Computed values

AlCo5 (P-62m), (10-10) slab, t_film = 3.7 Å
functional: DFT-PBEsol
net magnetic moment μ: 1.32 μB per atom